First-principles data

At the PBEsol+DMFT level, tetragonal CaNi2Sb2O4Se2 [I4/mmm, no. 139] shows a largest paramagnetic-state d-shell local moment at long times of 0.129 Bohr magnetons, a largest instantaneous d-shell moment m_inst of 1.023 Bohr magnetons and a m*/m_band of 1.369.

According to r2SCAN+D3(BJ), monoclinic Te2BiAsCl2 [Cm, no. 8] has a bulk modulus K of 23 GPa.

According to r2SCAN meta-GGA, orthorhombic scandium digermanide [Cmcm, no. 63] has a formation enthalpy of -0.6 eV per atom.

According to DFT (PBEsol), tetragonal Au-Ni compound Au5Ni2 [I4/mmm, no. 139] (2 GPa) has a cell length a of 2.864 Å, a cell parameter along the c axis of 25.50 Å, a ρ of 17.50 g/cm3, an avg. NN distance r_NN of 2.653 Å and an average distance from the Au site to its 12 nearest neighbors of 2.841 Å.

According to DFT-LDA, rhombohedral Sc-Ag-Ni-Li compound Sc4AgNi2Li [R-3m, no. 166] has a density of states within about 0.2 eV of the Fermi energy of 0.741 states/eV per atom.

At the HSEsol level, orthorhombic Ir-Cu-Al compound IrCuAl2 [Cmme, no. 67] (uniaxial strain ∥ [010]: -0.8%) shows a density of states within about 0.2 eV of the Fermi energy of 0.050 states/eV per atom, a strain energy of 0.883 meV per atom and a tension-positive uniaxial stress of -2.682 GPa.

At the optB86b-vdW level, cubic SrMgYTaO6 [F-43m, no. 216] (keeping the BaMgYTaO6 lattice) shows a calculated minimum direct energy gap of 3.112 eV.

At the r2SCAN meta-GGA level, orthorhombic calcium lanthanum sodium selenide (Ca2LaNaSe4) [Cmmm, no. 65] (keeping the Ca2LaAgSe4 lattice) shows a m_h* (harmonic average over directions) of 0.636 m0.

At the DFT (PBEsol) level, Ba3SrZn3F14 [P31m] shows a volume per atom of 15 Å³ per atom.

According to DFT (PBEsol), orthorhombic Ta-W-Ru compound Ta3W2Ru [Cmmm, no. 65] has a ρ of 17.27 g/cm3, an avg. NN distance r_NN of 2.751 Å, a cell length a of 4.511 Å, a cell length b of 13.53 Å, a cell parameter along the c axis of 6.375 Å and an average distance from the Ru site to its 8 nearest neighbors of 2.758 Å.

According to TM, tetragonal Ta-Nb-Mn-Ni compound TaNbMn2Ni4 [P4/mmm, no. 123] has a calculated E_gap of 0.0 eV.

According to vdW-DF, cubic lanthanum gold oxide (LaAu3O4) [Pm-3n, no. 223] has a frequency of the lowest Γ-point optical mode (negative values denote imaginary frequencies) of -112.4 1/cm.

According to optB88-vdW, cubic cesium cadmium zinc fluoride (Cs2CdZnF6) [Fm-3m, no. 225] has a volume per atom of 17 Å³ per atom.

At the PET-MAD-S 1.6 (machine-learned potential) level, rhombohedral MgPb3S3Se [R3m, no. 160] (ε_biax = +4.5% in the (0001) plane) shows a strain energy of 24.26 meV per atom and a mean biaxial stress (tension positive) of 3.335 GPa.

At the rVV10 level, C7H6ClNO4S [P-1] (-0.5% uniaxial strain along [001]) (remark: doubtful: the cell may not be fully relaxed) shows a calculated E_gap of 2.5 eV.

According to DFT (PBEsol), MgHg2S3 [Cm] (Imm2 order) has an optical transition energy (median) of 4.228 eV and a ΔE vs. Cc order of -0.270 meV per atom.